Simulation summary

| Compound | Case | Theory | Remark | Result |
|---|---|---|---|---|
| initially bare Ni(110), after adsorbing 17.7 H per nm² | removal of one surface atom as Ni(g), 0.68 nm² cell | RPBE//r2SCAN+rVV10 | not checked against measurements; an upper bound; its electronic state is in doubt | energy of removal at the most favourable site found, using surface ligands where any are needed 4.36 eV |
| gas-phase reaction Mo(cyclo[CH2CHCHCHCHCHCH])(CO)2 + HOSiH2OSiH2OH → MoH(cyclo[CH2CHCHCHCHCHCH])(OSiH2OSiH2OH)(CO)2 | second reactant: a molecular model of a pair of neighbouring silanols; surface modeled: silica | PBE0-D3(BJ)//ωB97X-D3(BJ) | not checked against measurements; a species has a lower, rearranged form | ΔH of reaction at 298 K -72.4 kJ mol⁻¹ |